Simulation summary

Task: estimate the r2SCAN on HSE06 geometries result for substitutional sulfur on the oxygen site in InGaZnO$_{4}$ in P2/m (Ga and Zn ordered in rows, charge +3, spin 1/2, on the O site with 3 In and 1 Zn at a mean 2.12 Å, about C1 symmetry, nucleus: Zn with 3 O at 1.85 to 1.99 Å and 1 S at 2.37 Å, 2.37 Å from the atom with the most spin) (remark: this charge is never the stable one; the isotropic part lacks core polarization).
Answer: a$_{iso}$(⁶⁷Zn) -5.41 MHz and Zn-67 anisotropic HFCC A$_{dip}$ (A∥ = A$_{iso}$ + 2A_dip) 3.36 MHz

Task: estimate the DD-PBE0 on HSE06 geometries result for the complex formed by a vacant zinc site and substitutional lithium on the zinc site in ZnO (charge -2, spin 1/2, about C1 symmetry, nucleus: Zn with 4 O at 1.93 to 1.98 Å, 1.97 Å from the atom with the most spin) (remark: the isotropic part lacks core polarization).
Answer: a$_{iso}$(⁶⁷Zn) -20.2 MHz and Zn-67 anisotropic HFCC A$_{dip}$ (A∥ = A$_{iso}$ + 2A_dip) 2.21 MHz